Simulation summary

With r2SCAN meta-GGA, we obtain for MoB (I4_1/amd) (remark: not checked against measurements) a percentage Mo s character of the projected density of states at the Fermi level of 1 %, a Mo p-state weight in the summed PDOS at EF of 1 %, a Mo d contribution to the projected density of states at the Fermi level of 86 %, a percentage B s character of the projected density of states at the Fermi level of 1 % and a B p-state weight in the summed PDOS at EF of 12 %.